| Compound | Space group | System | Method | Remark | Result |
|---|---|---|---|---|---|
| Br₄I₃Cl | Imm2, #44 | - | PBEsol+D3(BJ) | - | electron effective mass 0.82 mₑ |
| CaIrCoSi2 | I-4m2 | (100) surface, 4.0 Å film | GGA-PBEsol | - | magnetic moment 0.1 μB/atom |
| Rb₂PuO₂Cl₄ | C2/m, #12 | N_{O}, x_N = 25% | r2SCAN0 | doubtful | calculated largest eigenvalue gap in the neighborhood of the Fermi level 3.075 eV |
| Co₄NiAl₅ intermetallic | P4/mmm, #123 | (110) slab, 4.0 Å thick layer | GGA-PBEsol | - | work function 4.8 eV |
| Y₆SbP₂S₃ | P1̄, #2 | Cl_{S} (site 2 of 2), 1 of 9 replaced | HSE12s | - | DOS near EF (about ±0.4 eV) 0.290 states/eV per atom |
| Ca₃Cu₂Al₇ intermetallic | C2/m, #12 | - | LDA | - | DOS near EF (about ±0.4 eV) 0.386 states/eV per atom |
| Ca₂AuGa intermetallic | Amm2, #38 | (010) slab, 6.1 Å thick layer | r2SCAN+SOC | - | surface formation energy 0.8 J/m2 |
| SrMgAgAl₂ intermetallic | Imm2, #44 | (010) slab, 9.0 Å thick layer | HSE12s | doubtful | DOS near EF (about ±0.2 eV) 0.532 states/eV per atom |
| NbRuCoAl intermetallic | P4mm, #99 | neutral Co_{Ru} (next to 4 Al, 1 Co, 4 Nb and 5 Ru), 48-site supercell | r²SCAN | not the ground state | average outward movement of the atoms coordinating the defect site -0.015 Å; maximum host-atom displacement 0.039 Å |
| In₅Ga₂P₅As₂ | Imm2, #44 | neutral V_{Ga} (next to 4 P), 28-atom host supercell, chemical potentials taken from the elemental phases | r²SCAN | - | defect formation enthalpy ΔHf 4.6 eV |
| Mn2IrSi | F-43m | (110) surface, 6.1 Å film | GGA-PBEsol | doubtful | nearest-neighbor distance averaged over all atoms 2.450 Å; z_max − z_min of the slab's atomic positions 4.401 Å; shortest interatomic contact 2.413 Å |
| Nb2C | Pnma | W substituting for Nb (site 2 of 2), 1 in 16 | r²SCAN | - | substitutional energy 0.6 eV |
| TaNb₂MoCo₈ intermetallic | P3m1, #156 | Rh_{Co} (site 2 of 4), 1 of 24 replaced | BEEF-vdW | doubtful: it includes the strain energy of another functional's geometry | substitutional energy 0.0 eV |
| PtCu₂Al intermetallic | P4/mmm, #123 | neutral Pt_{Cu}, 32-atom host supercell, chemical potentials taken from the elemental phases | PET-OMAD-S (machine-learned potential) | - | defect formation enthalpy ΔHf -0.8 eV |
| Y₂OS₂ | P2₁/c, #14 | - | HSE06 | - | calculated minimum vertical band gap 3.687 eV |
| famatinite Cu3SbS4 | I-42m | Hg substituting for Cu (site 1 of 2), 1 in 12 | r²SCAN | - | DOS near EF (about ±0.4 eV) 0.272 states/eV per atom |